Calculated properties

Crystal & Symmetry & Functional & Result \\
\hline
Hf$_{5}$Sn$_{2}$ & C2/m & r²SCAN & weighted surface energy of the Wulff shape 1.56 J/m2; flatness of the Wulff construction 1.04; elongation ratio of the Wulff shape 1.02; Wulff crystal sphericity 0.93; formation energy at a particle size of 5 nm -0.007 eV atom⁻¹ \\
Mg8Hg8Zn15BeSe32 & P-4 & HSEsol & magnetic moment 0.00 μB per atom \\